CsLaMo2O8 (P4/nnc) was studied in r²SCAN, where its volume equals 17.3 Å^3/atom.
Li2WO3(TeO3) (R3) was studied in HSE, where its calculated direct band gap equals 4.26 eV.
Li2CuSi2 (I41/amd) was studied in GGA-PBEsol, where its ρ(300 K) equals 11.0 μΩ·cm.
Within HSE, Rb₈CdBr₁₀F₄₀ (I422) is found to have a calculated bandgap energy of 4.62 eV.
titanyl hydroxide (Amm2) was studied in r²SCAN+D4, where its volume equals 8.6 Å^3/atom.
CaSnAsBr₃ (P3m1) was studied in r²SCAN+rVV10, averaged at 300 K, where its average effective mass of holes equals 0.73 m_0.
lead carbodiimide (C2/m) was studied in HSE, where its calculated direct band gap equals 2.88 eV.
Cs₃AuCdH₄ (I4/mcm) was studied in r²SCAN+rVV10, where its calculated direct band gap equals 2.82 eV.
Within r²SCAN, NbOBr2 (Cm) (gap: HSE06, wavelength: 589, thickness: 500) is found to have a calculated Kane parameter Ep for the transition across the lowest direct bandgap of 0.00 eV.
KNaAu₂H₆ (I4̄m2) was studied in an independent-particle absorption spectrum (r²SCAN, shifted to HSE06's gap), where its high-frequency dielectric constant ε∞ in the independent-particle approximation equals 8.27, its long-wavelength birefringence in the independent-particle approximation equals 0.726, its static refractive index in the independent-particle approximation equals 2.88, its polarization anisotropy of the absorption onset equals 0.75 eV and its calculated energy of the absorption threshold above the fundamental gap equals 0.05 eV.
Within phonons alone in PBEsol, at 300 K, Hf₂ReRh (Fm3̄m) is found to have an electron λ_mfp(300 K) of 36.2 nm.
Within r²SCAN, La₂Ni₁₂P₅ (P2₁/m) is found to have a magnetic moment per atom of 0.00 μ_B/atom.
Within r²SCAN, tin(II) sulfide (P2₁3) is found to have a theoretical density of 4.53 g/cc and a cohesive energy Ec of 3.56 eV atom⁻¹. Experimentally, SnS (Pnma) has a cohesive energy of 682 kJ/mol (heats of formation). Experimentally, SnS (orthorhombic, Pnma) has a density of 5.22 g/cm³ (298 K).
CaHgOCl₂ (C2/m) was studied in r²SCAN+rVV10, where its volume equals 21.8 Å^3/atom.
Within r²SCAN, K₈Cr₄UO₁₈(NO₃)₂ (P1̄) is found to have a formation energy from the elements of -1.97 eV atom⁻¹.
Within a thermal average over PBEsol's bands (fitted to HSE06's), CsLuO₂ (R3̄m) (carriers: electrons) is found to have a m*_cond (electrons, HSE06 bands) of 0.480 m_0.
Within HSE06+D3, NaAgCl₂ (P4/mmm) is found to have a magnetic moment per atom of 0.00 μ_B/atom.
Within HSE, Ca2GeS4 (Pnma) is found to have a calculated direct band gap of 3.74 eV.
tetraphosphorus trisulfide (R3m) was studied in r²SCAN+rVV10 with independent particles and HSE06's gap, where its high-frequency dielectric constant ε∞ in the independent-particle approximation equals 5.85, its Vd equals 14.8, its polarization anisotropy of the absorption onset equals 0.05 eV, its maximum theoretical power conversion efficiency (PCE) of a solar absorber layer 500 nm thick equals 0.4 % and its optical absorption coefficient α at 589 nm equals 0.00 per μm.
LiPdGa2 (Fm-3m) was studied in r²SCAN, for the best-conducting or the mean polarisation (remark: above a zero of ε1 at 2.07 eV that is too damped to count), where its lowest plasmon resonance energy (max-conductivity or avg. polarization) equals 13.66 eV.
Within r²SCAN, Li₄PdHg₂Cd (R3m) is found to have a volume of 17.2 Å^3/atom.
CsNb₃S₆ (P6̄2m) was studied in r²SCAN, from the optical spectrum, where its intraband plasma frequency equals 2.14 eV.
Within r²SCAN, NaTl₄ (Immm) is found to have a theoretical density of 9.49 g/cc, a decomposition energy (negative if stable) of 21 meV atom⁻¹, a cohesive energy Ec of 1.94 eV atom⁻¹ and a total density of states (TDOS) at EF of 0.45 per eV per atom.
Within r²SCAN, Hf₃CBi (Cmcm) is found to have a formation energy from the elements of -0.58 eV atom⁻¹.